First-principles data

Crystal, Case, experiment, Method, Remark, Result
IrRu gate on a-ZrO₂, -, -, r2SCAN with HSE06 band edges, a learned potential made the glass; doubtful, hole Schottky barrier 3.229 eV
Pm-3m PdCu3(100) on Pnnm FeP2(101), -, -, r2SCAN+rVV10, -, closest atomic contact across the interface 2.25 Å; interface dipole potential step ΔV -0.25 eV
interface between a-Y₀.₈Ga₀.₂O₁.₅ and gallium nitride, -, -, r2SCAN meta-GGA, a learned potential made the glass, mass density of the insulator 5.003 g/cm³; insulator's high-frequency relative permittivity ε_∞ 3.707
C2/m CuAl(11-2) on Pm-3n W(110), -, -, r2SCAN+rVV10, -, work of separation 4.67 J/m^2; closest atomic contact across the interface 2.52 Å; contact potential difference Φ(CuAl) − Φ(W) 0.26 eV
InAs0.125Sb0.875/InSb on InAs0.125Sb0.875(110), -, -, HSE06+SOC, a layer has next to no gap, conduction band lineup (InSb measured from InAs₀.₁₂₅Sb₀.₈₇₅) 0.219 eV; valence band lineup (InAs₀.₁₂₅Sb₀.₈₇₅ measured from InSb) -0.090 eV; theoretical energy gap of InAs₀.₁₂₅Sb₀.₈₇₅ -0.019 eV; theoretical energy gap of InSb 0.110 eV
Ni2In3 on GaN(000-1), -, -, r2SCAN meta-GGA, -, interface energy 1.62 J/m^2
monoclinic vanadium pentoxide (001) with a tetragonal tristrontium silicate (101) overlayer, -, -, r2SCAN+rVV10 with HSE06 band edges, -, valence band lineup (Sr₃SiO₅ measured from V₂O₅) 1.66 eV; conduction band lineup (Sr₃SiO₅ measured from V₂O₅) 4.44 eV
germanium(100) covered by Ni₃Sn₄, -, -, r2SCAN meta-GGA, -, interface energy 0.70 J/m^2
tetragonal Cu₂ZnSiTe₄(001) with a trigonal barium antimonate (11-20) overlayer, -, -, r2SCAN+rVV10, -, work of separation 0.52 J/m^2; closest atomic contact across the interface 1.92 Å; interface dipole potential step ΔV -0.04 eV
crystalline RuTi on amorphous Al2O3 with 2 O/nm² between them, -, -, r2SCAN meta-GGA, a learned potential made the glass, work function of the separated electrode 4.203 eV; unrelaxed interfacial separation energy per unit area 3.525 J/m^2
1L-germanium selenide/1L-phosphorene, -, -, r2SCAN+rVV10 with HSE06 band edges, this method failed a lab check: barrier for holes, valence band lineup (phosphorene measured from GeSe) -0.347 eV
"F-43m CdSe(100) on F-43m GaSb(100), fit 2", -, -, r2SCAN+rVV10 with dielectric-dependent hybrid r2SCAN band edges, -, valence band lineup (CdSe measured from GaSb) -1.35 eV
VNi2Ga on ZnO(000-1), -, -, r2SCAN meta-GGA, -, interface energy 0.42 J/m^2
Al in place of Si at the interface of SiO2 on 4H-SiC(0001), 0.58×10¹⁴ per cm², -, r2SCAN meta-GGA, an idealized interface; this method failed its lab check, energy change on moving the dopant from bulk 4H-SiC to the interface -0.46 eV
"cubic germanium(110) with a cubic cadmium sulfide (110) overlayer, coincidence cell 3", -, "the interface of Ge with CdS: valence band offset = 1.75 eV (in size, amorphous Ge on cleaved CdS, photoemission), conduction band offset = 0 eV (in size, amorphous Ge on cleaved CdS, photoemission)", HSE06 hybrid DFT, this method missed its lab check, valence band lineup (CdS measured from Ge) -2.12 eV; conduction band lineup (CdS measured from Ge) -0.72 eV
1L-GaS contacted by ruthenium dioxide (110), -, -, r2SCAN+rVV10, -, unrelaxed separation energy per unit area 0.345 J/m^2; interlayer spacing at the contact 2.425 Å; work function Φ of the contact 5.482 eV; vacuum-level shift ΔE_vac upon sheet adsorption -0.079 eV
Ru(0001) on SiC(10−10) (4H structure), -, -, r2SCAN+rVV10 with HSE06 band edges, -, electron Schottky barrier 1.71 eV
trigonal hafnium disulfide (0001) with a cubic LaRu₂(111) overlayer, -, -, r2SCAN+rVV10, -, closest atomic contact across the interface 2.39 Å; interface dipole potential step ΔV -2.31 eV
1L-h-BN contacted by silver(100), -, -, r2SCAN+rVV10, -, unrelaxed separation energy per unit area 0.399 J/m^2; interlayer spacing at the contact 3.243 Å; work function Φ of the contact 4.286 eV; vacuum-level shift ΔE_vac upon sheet adsorption -0.785 eV
hexagonal tungsten disulfide (0001) with a hexagonal molybdenum ditelluride (0001) overlayer, -, -, r2SCAN+rVV10 with HSE06 band edges, -, valence band lineup (MoTe₂ measured from WS₂) 0.16 eV; conduction band lineup (MoTe₂ measured from WS₂) -0.13 eV
tetragonal niobium phosphide (101) with a bcc cesium(110) overlayer, -, -, r2SCAN+rVV10, -, closest atomic contact across the interface 3.20 Å; contact potential difference Φ(Cs) − Φ(NbP) -3.33 eV
gallium phosphide (100) covered by Zr₃Au, -, -, r2SCAN meta-GGA, -, interface energy -0.36 J/m^2
aluminum nitride (0001) covered by rhodium silicide, -, -, r2SCAN with HSE06 band edges, this method failed its lab check, electron Schottky barrier 2.68 eV; hole Schottky barrier 2.93 eV
tetragonal K₂MgH₄(001) with an orthorhombic palladium monogermanide (011) overlayer, -, -, r2SCAN+rVV10, -, closest atomic contact across the interface 1.62 Å; interface dipole potential step ΔV 2.42 eV
F-43m InAs(110) on F-43m AlSb(110), -, "the interface of AlSb with InAs: conduction band offset = 1.36 eV (AlSb's edge is the higher, 298 K)", r2SCAN+rVV10, this method missed its lab check, conduction band lineup (InAs measured from AlSb) -1.48 eV
interface between a-La₀.₅Mg₀.₅O₀.₉₁N₀.₂₃ and gallium nitride, -, -, r2SCAN with hybrid band edges, a learned potential made the glass, valence band offset (barrier for holes) -0.678 eV
"GaP₀.₃₇₅As₀.₆₂₅/germanium heterojunction, (110) orientation, at the in-plane lattice constant of Ge", -, -, HSE06+SOC, -, valence band lineup (GaP0.375As0.625 measured from Ge) -0.697 eV; theoretical energy gap of GaP0.375As0.625 1.552 eV; theoretical energy gap of Ge 0.716 eV
zinc-blende zinc telluride (110) with a tetragonal Nb₃B₂(100) overlayer, -, -, r2SCAN+rVV10, this method failed a lab check: work of separation, work of separation 2.19 J/m^2
F-43m CdS(100) on Pca21 PtGeSe(010), -, -, r2SCAN+rVV10 with HSE06 band edges, -, valence band lineup (CdS measured from PtGeSe) -0.92 eV; conduction band lineup (CdS measured from PtGeSe) 0.29 eV
cubic lead telluride (100) with a tetragonal TiGa₃(101) overlayer, -, -, r2SCAN+rVV10, this method failed a lab check: work of separation, work of separation 1.08 J/m^2
Si₀.₅Ge₀.₅/Si(110) heterostructure with an interfacial Ge or Si atom replaced by Bi, sheet concentration of 1.19×10¹⁴ atoms/cm², -, HSE06 hybrid DFT, the alloy is an ordered stand-in, energy of segregation from the silicon interior to the interface 0.01 eV; segregation energy from bulk Si₀.₅Ge₀.₅ -0.02 eV; impurity energy in bulk Si₀.₅Ge₀.₅ relative to bulk silicon 0.03 eV
Be(0001) on C(0001) (graphite structure), -, -, r2SCAN+rVV10, this method failed its lab check, work of separation 0.35 J/m^2; interfacial work of adhesion (bounded above by 2γ of the metal) 0.35 J/m^2; θ_c 145 °